DFT results

Task: estimate the transition-state theory on r2SCAN+rVV10 (no better than guessing on published processes) result for the initial uptake of RuO4 after the inhibitor CF3COOH (100 Pa; a layer with a one-molecule gap in each cell wherever it stays) on bare Cu(111) versus methylated amorphous SiO2 (a model of SiOCH), with 2.8 Si-CH3 and 1.4 OH per nm² (precursor at 10 Pa) (remark: this method missed its lab check on sticking probabilities; first steps on ideal surfaces, not a film's selectivity; one patch of a glass that a learned potential made; the slab may have a lower form; this approach missed its lab check on selectivity; uptake on Cu(111) is rough; uptake on SiOCH may be too low).
Answer: log10 of the relative uptake rate on Cu(111) versus SiOCH at 150 °C 13.2, log10 of the relative uptake rate on Cu(111) versus SiOCH at 250 °C 11.5 and log10 of the relative uptake rate on Cu(111) versus SiOCH at 350 °C 10.2